{"compound": "Na2SrZrCl8", "space_group": "P2/m, no. 10", "method": "r²SCAN+rVV10", "magnitude of the Sr quadrupole coupling constant [MHz]": 77.8, "highest Sr NQR frequency [MHz]": 12.6, "Vzz at the Zr nucleus [×10²¹ V/m²]": -2.22, "quadrupole asymmetry parameter for zirconium": 0.14, "magnitude of the Zr quadrupole coupling constant [MHz]": 9.45, "highest Zr NQR frequency [MHz]": 2.82}
{"compound": "Zr6PdAl", "space_group": "I4/mmm, no. 139", "method": "DFT (r2SCAN)", "formation energy [eV per atom]": -0.3}
{"compound": "C30H30CoN4O10", "space_group": "P-1, no. 2", "method": "r²SCAN+rVV10 shifted to the HSE06 gap", "n(0)": 1.83, "ε∞": 3.36, "real part of the complex refractive index at 589 nm": 1.92, "Δn(λ → ∞)": 0.516, "birefringence (λ = 589 nm)": 0.639, "lowest photon energy with direct absorption coefficient α_dir ≥ 1 μm⁻¹ [eV]": 3.21}
{"compound": "MgCuGe", "space_group": "P4/nmm", "method": "DFT (r2SCAN)", "light transmittance τv of a 10 nm layer [%]": 57, "width of the energy range where the principal components of Re ε differ in sign [eV]": 0.00, "interband ε2 averaged over 800–2500 nm": 20}
{"compound": "Ti6SiAs2", "space_group": "P-62m, no. 189", "method": "DFT (r2SCAN)", "atomic volume [Å³ per atom]": 16}
{"compound": "Mg5InGa", "space_group": "C2/c, no. 15", "method": "DFT (r2SCAN)", "Mg–Ga nearest-neighbor distance [Å]": 2.79, "Mg–In nearest-neighbor distance [Å]": 2.83}
{"compound": "BaAgAlSn2", "space_group": "I-4m2, no. 119", "method": "DFT (r2SCAN)", "D(EF) with spin-orbit interaction [per eV per atom]": 0.22}
{"compound": "Y3Cu2Au", "space_group": "P4/mmm, no. 123", "method": "DFT (r2SCAN)", "plasma frequency ωp [eV]": 4.96, "Fermi-surface rms average of vF [×10⁵ m/s]": 6.13, "ρ·λ [×10⁻¹⁶ Ω m²]": 12.5, "minimum plasma frequency [eV]": 4.62, "plasma frequency along the direction where it is highest [eV]": 5.13, "ρλ along the most favorable axis [×10⁻¹⁶ Ω m²]": 11.5}
{"compound": "Ti4AuC2Sb", "space_group": "P-6m2, no. 187", "method": "DFT (r2SCAN)", "plasma frequency ωp [eV]": 3.39, "Fermi-surface rms average of vF [×10⁵ m/s]": 3.39, "ρ·λ [×10⁻¹⁶ Ω m²]": 15.5, "minimum plasma frequency [eV]": 3.17, "plasma frequency along the direction where it is highest [eV]": 3.50, "ρλ along the most favorable axis [×10⁻¹⁶ Ω m²]": 15.2}
{"compound": "Ca3Ta3WN8", "space_group": "R-3m, no. 166", "method": "DFT (r2SCAN)", "real part ε1 of the complex permittivity for 633 nm light": 5.6, "imaginary part of the relative permittivity at 633 nm": 1.6}
{"compound": "CaCo6Sb4", "space_group": "P-6m2, no. 187", "method": "DFT (r2SCAN)", "theoretical energy gap [eV]": 0.0}
{"compound": "GdPd2Ga", "space_group": "Pnma", "method": "DFT (r2SCAN)", "density of states at the Fermi level [per eV per atom]": 0.52}
{"compound": "Ca2Ir3In9", "space_group": "Cmcm, no. 63", "method": "DFT (r2SCAN)", "plasma frequency ωp [eV]": 3.03, "Fermi-surface rms average of vF [×10⁵ m/s]": 4.29, "ρ·λ [×10⁻¹⁶ Ω m²]": 24.9, "minimum plasma frequency [eV]": 2.38, "plasma frequency along the direction where it is highest [eV]": 3.38, "ρλ along the most favorable axis [×10⁻¹⁶ Ω m²]": 21.4}
{"compound": "VO(SO4)·H2O", "space_group": "P212121", "method": "r²SCAN+U", "saturation magnetic polarisation Js [T]": 0.11}
{"compound": "La2YSnC", "space_group": "P4/mmm, no. 123", "method": "DFT (r2SCAN)", "real part ε1 of the complex permittivity for 633 nm light": 7.0, "imaginary part of the relative permittivity at 633 nm": 14}
{"compound": "TiTeS", "space_group": "C2/m, no. 12", "method": "r²SCAN+rVV10", "atomic volume [Å³ per atom]": 24}